First-principles data

With r2SCAN meta-GGA, we obtain for orthorhombic Cu4MnPt5 [Pmma] a logarithmic derivative of the magnetic moment with respect to volume of 0.39 and a modulus of hydrostatic compression of 198 GPa.
Calculations on orthorhombic GeV [Cmcm] with r2SCAN meta-GGA yield a logarithmic derivative of the magnetic moment with respect to volume of 5.54 and a modulus of hydrostatic compression of 118 GPa.